DFT results

LaTaO$_4$ (lanthanum orthotantalate) (space group #13), for T = 600 K
functional: r2SCAN meta-GGA
lattice thermal conductivity along the a axis within a single 100 nm grain: 2.8 W m⁻¹ K⁻¹
grain-interior phonon thermal conductivity parallel to b at 100 nm grain size: 2.1 W m⁻¹ K⁻¹
lattice thermal conductivity along the c axis within a single 100 nm grain: 2.9 W m⁻¹ K⁻¹

LaAs2P (space group Pm), at 300 K
functional: r2SCAN meta-GGA
remark: metallic, and in good metals electrons carry most of the heat; the lattice part leaves out scattering by electrons, so may be too high
lattice thermal conductivity along the a axis within a single 100 nm grain: 3.0 W m⁻¹ K⁻¹
grain-interior phonon thermal conductivity parallel to b at 100 nm grain size: 5.6 W m⁻¹ K⁻¹
lattice thermal conductivity along the c axis within a single 100 nm grain: 3.1 W m⁻¹ K⁻¹

Zn$_2$GeSiP$_4$ (space group #82), for T = 300 K
functional: r2SCAN meta-GGA
lattice thermal conductivity along the a axis within a single 100 nm grain: 7.7 W m⁻¹ K⁻¹
grain-interior phonon thermal conductivity parallel to b at 100 nm grain size: 7.7 W m⁻¹ K⁻¹
lattice thermal conductivity along the c axis within a single 100 nm grain: 6.9 W m⁻¹ K⁻¹

Ca2RuSbO6 (space group P21/c), for T = 300 K
functional: r2SCAN meta-GGA
lattice thermal conductivity along the a axis within a single 100 nm grain: 4.6 W m⁻¹ K⁻¹
grain-interior phonon thermal conductivity parallel to b at 100 nm grain size: 4.7 W m⁻¹ K⁻¹
lattice thermal conductivity along the c axis within a single 100 nm grain: 4.3 W m⁻¹ K⁻¹